{"compound": "In2AlN3", "space_group": "P-3m1", "system": "P = 6 GPa", "method": "DD-r2SCANH", "calculated minimum direct band gap [eV]": 2.739}
{"compound": "LuSc3S4F4", "space_group": "I4mm", "system": "(110) biaxial strain, ε = +0.75%", "method": "PBEsol", "calculated minimum direct band gap [eV]": 0.586}
{"compound": "AcAlF6", "space_group": "R-3m", "system": "at 8 GPa", "method": "r2SCAN0", "calculated minimum direct band gap [eV]": 11.74}
{"compound": "MgGeF4", "space_group": "Amm2", "method": "HISS", "calculated minimum direct band gap [eV]": 6.599}